DFT results

formula	space group	case	functional	result
cooperite (PtS)	-	-0.5% axial strain in the [100] direction	CHGNet 0.3.0 (machine-learned potential)	lowest optical phonon frequency at Γ (imaginary shown as negative) -136.6 1/cm
YHBr2	P63/mmc	-	r²SCAN+rVV10	mean atomic volume 22.1 Å^3/atom